First-principles data

## Y2GaAlO6 in R3
PBEsol results
volume: 11.5 Å3/atom

## As₂BaPd₂ in P4/mmm, #123
PW91 results
volume: 22.6 Å3/atom

## BaSe₃Zr in Pnma, #62
PET-OMAD-S (machine-learned potential) results
volume: 26.6 Å3/atom

## ordered Mo₂Se₀.₇₅Te₀.₂₅ in P3m1, #156
r2SCAN+D3(BJ) results
volume: 17.2 Å3/atom

## AlHSiSr in P3m1, #156
optB88-vdW results
volume: 19.1 Å3/atom

## PtRu₃ in Immm, #71
PBEsol results
volume: 14.3 Å3/atom

## ordered In₀.₇₅Ga₀.₂₅Se in Cmmm, #65
r²SCAN results
volume: 24.5 Å3/atom

## SiTi in Cmmm, #65, at 7.5 GPa
PET-OMat-S (machine-learned potential) results
volume: 13.8 Å3/atom

## AlInS₃ in P6₃/mmc, #194
PBEsol results
volume: 20.4 Å3/atom

## ordered InP₀.₇₅As₀.₂₅ in Cm, #8, +0.5% biaxial strain in the (001) plane
GFN1-xTB (tight binding) results
volume: 27.1 Å3/atom

## AlAs₂Ga₂P in P3m1, #156
PBE results
volume: 22.7 Å3/atom

## Ge₄SiSn in Imm2, #44, -1% biaxial strain in the (001) plane
GFN1-xTB (tight binding) results
volume: 25.0 Å3/atom